First-principles data

3R-NiAgO2, (01-12)-oriented surface, slab: large
functional: the study of adsorption in BEEF-vdW (on RPBE's structures)
spread of the adsorption energy of O over BEEF-vdW's ensemble: 0.31 eV
spread of the adsorption energy of OOH over BEEF-vdW's ensemble: 0.35 eV
spread of the adsorption energy of O less that of OOH over BEEF-vdW's ensemble: 0.24 eV

YPt2B in P6222, (11-21) surface
functional: the study of adsorption in BEEF-vdW (on RPBE's structures)
spread of the adsorption energy of O over BEEF-vdW's ensemble: 0.33 eV

alpha-MnAs in P6_3/mmc, no. 194, (10-10)-oriented surface, slab: large
functional: the study of adsorption in BEEF-vdW (on RPBE's structures)
spread of the adsorption energy of O over BEEF-vdW's ensemble: 0.31 eV

Pt2GaGe in Pmc21, (110) surface, slab: large
functional: the study of adsorption in BEEF-vdW (on RPBE's structures)
spread of the adsorption energy of O over BEEF-vdW's ensemble: 0.54 eV
spread of the adsorption energy of CO over BEEF-vdW's ensemble: 0.13 eV
spread of the adsorption energy of O less that of CO over BEEF-vdW's ensemble: 0.61 eV

RuIrCu2 in P-3m1, (0001) surface, slab: large
functional: the study of adsorption in BEEF-vdW (on RPBE's structures)
spread of the adsorption energy of O over BEEF-vdW's ensemble: 0.24 eV
spread of the adsorption energy of CO over BEEF-vdW's ensemble: 0.12 eV
spread of the adsorption energy of O less that of CO over BEEF-vdW's ensemble: 0.20 eV

CrTi2O6 in Cmmm, (100) surface
functional: the study of adsorption in BEEF-vdW (on RPBE's structures)
spread of the adsorption energy of O over BEEF-vdW's ensemble: 0.37 eV

Hg2Zr2Hf2C3 in P-3m1, no. 164, (0001)-oriented surface
functional: the study of adsorption in BEEF-vdW (on RPBE's structures)
spread of the adsorption energy of O over BEEF-vdW's ensemble: 0.22 eV

Ti4PdTe8 in P-3m1, no. 164, (0001)-oriented surface, slab: large
functional: the study of adsorption in BEEF-vdW (on RPBE's structures)
spread of the adsorption energy of O over BEEF-vdW's ensemble: 0.64 eV